Formula, Symmetry, Case, Method, Remark, Result, experiment
tetragonal Li2CuAsS4, "I-42m, #121", -, B1WC, -, calculated widest band gap in the vicinity of the Fermi level 2.028 eV; calculated energy of the lowest unoccupied state relative to the highest occupied state 2.028 eV, -
monoclinic O2I, "P21/c, #14", "neutral vacancy on the O sublattice (VO) (site 1 of 4), 24-atom host supercell", HSE06+D3(BJ), -, calculated widest band gap in the vicinity of the Fermi level 2.488 eV; calculated energy of the lowest unoccupied state relative to the highest occupied state 2.488 eV, -
orthorhombic ordered In0.125Ga0.875P0.25As0.75, "Cmm2, #35", "Bi substitutional on As (BiAs) (site 3 of 3), site fraction 1/12", HSE06, -, calculated widest band gap in the vicinity of the Fermi level 1.085 eV; calculated energy of the lowest unoccupied state relative to the highest occupied state 1.085 eV, -
mullite-type Bi2Al4O9, -, "Cr substitutional on Bi (CrBi), site fraction 1/4", PBEsol, -, calculated widest band gap in the vicinity of the Fermi level 1.185 eV; calculated energy of the lowest unoccupied state relative to the highest occupied state 1.185 eV, -
orthorhombic K3NbSe2Te2, "Fmm2, #42", -, r2SCAN+D3(BJ)-ATM, -, calculated widest band gap in the vicinity of the Fermi level 1.580 eV; calculated energy of the lowest unoccupied state relative to the highest occupied state 1.580 eV, -
triclinic K2PbSeTe, "P-1, #2", "Ge substitutional on Pb (GePb), site fraction 1/6", DD-RSH-CAM, -, calculated widest band gap in the vicinity of the Fermi level 1.953 eV; calculated energy of the lowest unoccupied state relative to the highest occupied state 1.953 eV, -
trigonal CsSrBiBr6, "P312, #149", -, DD-r2SCANH, -, calculated widest band gap in the vicinity of the Fermi level 6.088 eV; calculated energy of the lowest unoccupied state relative to the highest occupied state 6.088 eV, -
monoclinic Ba2P7I, "P21/m, #11", -, MN15, -, calculated widest band gap in the vicinity of the Fermi level 4.052 eV; calculated energy of the lowest unoccupied state relative to the highest occupied state 4.052 eV, -
monoclinic Li2ZnGeSe4, "Pc, #7", "S substitutional on Se (SSe) (site 3 of 4), site fraction 1/16", DD-PBE0, -, calculated widest band gap in the vicinity of the Fermi level 3.197 eV; calculated energy of the lowest unoccupied state relative to the highest occupied state 3.197 eV, "undoped Li2ZnGeSe4 (monoclinic, Pc): band gap = 2.5 eV (approximate value)"
monoclinic Ba2ZnAsSb, "P21/m, #11", "Se substitutional on As (SeAs), with 12.5% selenium", r2SCAN+D4, "doubtful: the moment doesn't fit the electron count, so bands are partly filled on this k-mesh", calculated widest band gap in the vicinity of the Fermi level 0.608 eV; calculated energy of the lowest unoccupied state relative to the highest occupied state 0.000 eV, -
MnB2TiO6, R-3, -, HSE06, -, calculated widest band gap in the vicinity of the Fermi level 3.089 eV; calculated energy of the lowest unoccupied state relative to the highest occupied state 3.089 eV; largest on-site spin moment 4.475 Bohr magnetons, -
hexagonal ordered ZnS0.75Se0.25, "P63mc, #186", "Te substitutional on Se (TeSe), site fraction 1/6", RS-DDH, -, calculated widest band gap in the vicinity of the Fermi level 2.439 eV; calculated energy of the lowest unoccupied state relative to the highest occupied state 2.439 eV, -
tetragonal ordered Sc0.8Al0.2N, "I4/m, #87", -, HSE06, -, calculated widest band gap in the vicinity of the Fermi level 1.303 eV; calculated energy of the lowest unoccupied state relative to the highest occupied state 1.303 eV, -
Pb5SnS5Se, P3m1, "Te substituting for Se, 1 in 4", r2SCAN+rVV10, -, calculated widest band gap in the vicinity of the Fermi level 0.367 eV; calculated energy of the lowest unoccupied state relative to the highest occupied state 0.367 eV, -
monoclinic ordered AgAlSe1.5Te0.5, "C2, #5", "Sb substitutional on Te (SbTe), site fraction 1/4", optB88-vdW, -, calculated widest band gap in the vicinity of the Fermi level 0.869 eV; calculated energy of the lowest unoccupied state relative to the highest occupied state 0.204 eV, -
Ca2NH, Fd-3m, "neutral H interstitial, 32-atom cell", r2SCAN, -, calculated widest band gap in the vicinity of the Fermi level 2.294 eV; calculated energy of the lowest unoccupied state relative to the highest occupied state 0.000 eV, -
MgCd3STe3, P3m1, "P substituting for S, 1 in 4", HSE06, -, calculated widest band gap in the vicinity of the Fermi level 1.702 eV; calculated energy of the lowest unoccupied state relative to the highest occupied state 0.000 eV, -
CaMg3O4, Cmmm, "Bi substituting for Ca, 1 in 6", DD-RSH-CAM, -, calculated widest band gap in the vicinity of the Fermi level 3.106 eV; calculated energy of the lowest unoccupied state relative to the highest occupied state 2.836 eV; total magnetic moment per cell 1 Bohr magnetons; largest on-site spin moment 0.182 Bohr magnetons, -
orthorhombic ordered Ba0.5Sr0.5Ga2O4, "Imm2, #44", "Pb substitutional on Ga (PbGa), site fraction 1/8", r2SCAN, -, calculated widest band gap in the vicinity of the Fermi level 1.937 eV; calculated energy of the lowest unoccupied state relative to the highest occupied state 0.575 eV, -
triclinic Ti3SeO8, "P1, #1", -, ωB97X, -, calculated widest band gap in the vicinity of the Fermi level 8.957 eV; calculated energy of the lowest unoccupied state relative to the highest occupied state 8.957 eV, -
orthorhombic In2GaAl4P7, "Imm2, #44", "Pb substitutional on In (PbIn), site fraction 1/4", PBEsol, doubtful, calculated widest band gap in the vicinity of the Fermi level 0.582 eV, -
trigonal BaCa2MgSi2O8, "P-3, #147", "S substitutional on O (SO) (4-fold site), with 12.5% sulfur", HSE06, -, calculated widest band gap in the vicinity of the Fermi level 5.837 eV; calculated energy of the lowest unoccupied state relative to the highest occupied state 5.837 eV, -
triclinic RbICl, "P-1, #2", "Ba substitutional on Rb (BaRb), site fraction 1/10", AM05, doubtful, calculated widest band gap in the vicinity of the Fermi level 0.831 eV, -
LiH3NI, P21, -, HSE06+D3(BJ), -, calculated widest band gap in the vicinity of the Fermi level 5.253 eV; calculated energy of the lowest unoccupied state relative to the highest occupied state 5.253 eV, -